crystal & space group & case & method & remark & result & lab value \\
\hline
Cu4Be3B3S10 & C2 & - & DFT (PBE) & - & volume 14.7 Å³ per atom & - \\
TlAgI2 & I4/mcm & - & HSE06 hybrid DFT & - & calculated Eg (direct) 2.02 eV & - \\
V7MgO8 & #12 & - & r2SCAN meta-GGA & - & largest atomic magnetic moment 2.08 μB; magnetisation μ0M 0.00 T; energy of the lowest non-ferromagnetic order relative to the ferromagnetic state -409 meV per magnetic atom & - \\
BiSb3O8 & #5 & - & an optimally tuned hybrid (PBE-based, with a spin-orbit correction) & - & calculated Eg^dir − Eg (optimally tuned hybrid) 0.12 eV & - \\
Hf3CO4 & #166 & - & r2SCAN meta-GGA & - & volume 11.3 Å³ per atom & - \\
BeMgSe2 & #65 & - & HSE06 hybrid DFT & - & volume 22.6 Å³ per atom & - \\
CoMgNaH4 & #107 & - & r2SCAN meta-GGA & - & net spin moment 0.00 Bohr magnetons per atom & - \\
CrNaCs2I6 & #164 & - & r²SCAN+rVV10 & - & largest atomic magnetic moment 3.11 μB; magnetisation μ0M 0.00 T; energy of the lowest non-ferromagnetic order relative to the ferromagnetic state -4 meV per magnetic atom & - \\
Mn2Li3CAs2 & #12 & double counting: following, kelvin: 600 & PBEsol+DMFT at 600 K, paramagnetic & - & Eg (DMFT, paramagnetic) 0.9 eV; DMFT long-time local moment along one axis in the paramagnetic state, maximum over sites 4.6 μB; largest single-axis instantaneous local moment from dynamical mean-field theory 4.66 μB & - \\
Ni3SmGe2 & #191 & - & DFT (PBE) & - & bulk modulus K 130 GPa & - \\
CoNiS4 & #10 & - & r2SCAN meta-GGA & - & net spin moment 0.50 Bohr magnetons per atom & - \\
WBe2 & Fd-3m & - & DFT (PBE) & - & E_form -0.30 eV per atom & - \\
CdNi4Np & #216 & - & r2SCAN meta-GGA & - & ρ 11.38 g/cm^3; E_hull (compound itself excluded from the hull) -23 meV atom⁻¹; cohesive energy (E_coh) 4.23 eV per atom; density of states at the Fermi level 0.44 per eV per atom & - \\
Bi2Pd5 & #12 & - & r2SCAN meta-GGA & - & central 80% width of the occupied Pd d PDOS 3.46 eV & - \\
Ru3Nb2Si2 & #160 & - & r2SCAN meta-GGA & - & volume 15.3 Å³ per atom & - \\
Bi2ErO4I & #123 & - & DFT (PBE) & 4f moments left out & net spin moment 0.00 Bohr magnetons per atom & - \\
ScIBr2 & #12 & - & rev-vdW-DF2 & - & ρ 4.18 g/cm^3; E_hull (compound itself excluded from the hull) 5 meV atom⁻¹ & - \\
NiNa3O3 & #2 & - & r2SCAN meta-GGA & - & net spin moment 0.00 Bohr magnetons per atom & - \\
RbCuZrSe3 & Cmcm & - & r²SCAN+rVV10 & - & net spin moment 0.00 Bohr magnetons per atom & - \\
cadmium telluride & #70 & - & DFT (PBE) & - & net spin moment 0.00 Bohr magnetons per atom & - \\
Pt3BiSe5 & #159 & - & DFT (PBEsol) & - & ρ 10.47 g/cm^3; density of states at the Fermi level 0.22 per eV per atom & - \\
MnNiK2Cl6 & #83 & transition: Néel & r²SCAN linear response, mean field & - & molecular-field Néel point from a linear-response calculation 377 K & - \\
LaWOs3B4 & Pc & - & DFT (PBE) & - & E_form -0.34 eV per atom & - \\
Be14Cu3Y2 & #160 & - & DFT (PBE) & - & net spin moment 0.00 Bohr magnetons per atom & - \\
NiLi2Si & #129 & - & r2SCAN meta-GGA & - & volume 12.1 Å³ per atom & - \\
layered double perovskite MnBi2Cs4Cl12 & - & - & r²SCAN+U+rVV10 & the magnetic order is undecided & largest atomic magnetic moment 4.45 μB; magnetisation μ0M 0.00 T; energy of the lowest non-ferromagnetic order relative to the ferromagnetic state 0.0 meV per magnetic atom & - \\
CoF3 & I4/mcm & - & HSE06 hybrid DFT & - & largest atomic magnetic moment 3.16 μB; magnetisation μ0M 0.00 T; energy of the lowest non-ferromagnetic order relative to the ferromagnetic state -180 meV per magnetic atom & CoF3 (R-3c): ordered moment = 4.4 μB (for Co, 4.2 K) \\
MgI2O7 & #5 & - & r2SCAN meta-GGA & - & E_form -0.76 eV per atom & - \\
iron vanadate & #63 & - & DFT (PBE) & - & net spin moment 0.00 Bohr magnetons per atom & - \\
Ni3LiO6 & #146 & - & r²SCAN+U & - & largest atomic magnetic moment 1.12 μB; magnetisation μ0M 0.13 T; abs((N_↑ − N_↓)/(N_↑ + N_↓)) at EF 100 % & - \\
K2NaBP2 & C2/m & - & DFT (PBE) & - & net spin moment 0.00 Bohr magnetons per atom & - \\
stillwellite-type barium borophosphate & - & - & r2SCAN meta-GGA & - & ρ 4.18 g/cm^3; E_hull (compound itself excluded from the hull) -24 meV atom⁻¹; cohesive energy (E_coh) 6.13 eV per atom & - \\